An interstitial H atom in Ga$_2$CuAgO$_4$ (P$\bar{6}$m2, hexagonal) was studied in the study of a defect (r2SCAN, against HSE06's band edges), where its defect formation energy (DFE) with E$_F$ at the center of the band gap, under defect-favoring growth conditions equals 1.46 eV.

Interstitial Co in orthorhombic LaYO3 (Pnma) was studied in the study of a defect (r2SCAN, against HSE06's band edges), where its defect formation energy (DFE) with E$_F$ at the center of the band gap, under defect-favoring growth conditions equals 3.23 eV and its interstitial formation energy at mid-gap (elemental reference) equals 3.23 eV.

Interstitial N in Ge3Si (P-4m2) was studied in the study of a defect (r2SCAN, against HSE06's band edges), where its defect formation energy (DFE) with E$_F$ at the center of the band gap, under defect-favoring growth conditions equals 3.84 eV and its interstitial formation energy at mid-gap (elemental reference) equals 1.59 eV.

Li on Mg's site in Mg3HgTe4 (P-43m) was studied in the study of a defect (r2SCAN+rVV10, against HSE06's band edges, with one trapped carrier's self-interaction removed), where its defect formation energy (DFE) with E$_F$ at the center of the band gap, under defect-favoring growth conditions equals 0.42 eV.

Within the study of a defect (r2SCAN, against HSE06's band edges), substitutional Zn on the Al site in Al$_2$GeTe (I$\bar{4}$2d, tetragonal) is found to have a defect formation energy (DFE) with E$_F$ at the center of the band gap, under defect-favoring growth conditions of 0.43 eV.

Within the study of a defect (r2SCAN, against HSE06's band edges), Co on Si's site in Cu2ZnSiTe3S (Cm) is found to have a defect formation energy (DFE) with E$_F$ at the center of the band gap, under defect-favoring growth conditions of 1.18 eV and a formation energy of the defect on its preferred site (Fermi level at midgap, most favourable chemical potentials) of 1.18 eV.

Within the study of a defect (r2SCAN, against HSE06's band edges), substitutional Cr on the Sn site in SnBeAsP (Cc, monoclinic) is found to have a defect formation energy (DFE) with E$_F$ at the center of the band gap, under defect-favoring growth conditions of 1.66 eV.

Interstitial Se in MgSiAsP (I212121) was studied in the study of a defect (r2SCAN, against HSE06's band edges), where its defect formation energy (DFE) with E$_F$ at the center of the band gap, under defect-favoring growth conditions equals 3.23 eV and its interstitial formation energy at mid-gap (elemental reference) equals 1.63 eV.

An interstitial H atom in Cs$_2$Te$_5$ (C2/m, monoclinic) was studied in the study of a defect (r2SCAN, against HSE06's band edges), where its defect formation energy (DFE) with E$_F$ at the center of the band gap, under defect-favoring growth conditions equals 1.52 eV.

Within the study of a defect (r2SCAN+rVV10, against HSE06's band edges), an interstitial Ni atom in Ga$_3$CuAs$_2$Te$_2$ (P$\bar{4}$m2, tetragonal) is found to have a defect formation energy (DFE) with E$_F$ at the center of the band gap, under defect-favoring growth conditions of 1.63 eV and an interstitial formation energy at mid-gap (elemental reference) of 1.32 eV.

Within the study of a defect (r2SCAN, against HSE06's band edges), substitutional Cu on the In site in calcite-type InBO$_3$ is found to have a defect formation energy (DFE) with E$_F$ at the center of the band gap, under defect-favoring growth conditions of 1.32 eV.

An interstitial Zn atom in CdHgTeS (R3m, rhombohedral) was studied in the study of a defect (r2SCAN+rVV10, against HSE06's band edges), where its defect formation energy (DFE) with E$_F$ at the center of the band gap, under defect-favoring growth conditions equals 1.24 eV and its interstitial formation energy at mid-gap (elemental reference) equals 0.16 eV.

Substitutional Na on the Hg site in Hg$_4$MgTe$_5$ (I$\bar{4}$m2, tetragonal) was studied in the study of a defect (r2SCAN, against HSE06's band edges), where its defect formation energy (DFE) with E$_F$ at the center of the band gap, under defect-favoring growth conditions equals 0.70 eV.

Within the study of a defect (r2SCAN, against HSE06's band edges, with one trapped carrier's self-interaction removed), substitutional Al on the Ti site in Ti$_3$Sr$_4$O$_{10}$ (I4/mmm, tetragonal) is found to have a defect formation energy (DFE) with E$_F$ at the center of the band gap, under defect-favoring growth conditions of -0.20 eV.

Within the study of a defect (r2SCAN+rVV10, against HSE06's band edges), substitutional Bi on the Te site in ZnMgTe$_2$ (P$\bar{4}$m2, tetragonal) is found to have a defect formation energy (DFE) with E$_F$ at the center of the band gap, under defect-favoring growth conditions of 1.22 eV.

An interstitial N atom in Cd$_2$Hg$_2$MgTe$_5$ (I$\bar{4}$m2, tetragonal) was studied in the study of a defect (r2SCAN+rVV10, against HSE06's band edges), where its defect formation energy (DFE) with E$_F$ at the center of the band gap, under defect-favoring growth conditions equals 3.60 eV and its interstitial formation energy at mid-gap (elemental reference) equals 2.57 eV.